DFT results

We ran PBE+D2 on Cr4AlSnC2 (No. 187) (-1.2% biaxial strain in the (0001) plane) and found that its magnetic moment per atom is 0.10 μB/atom.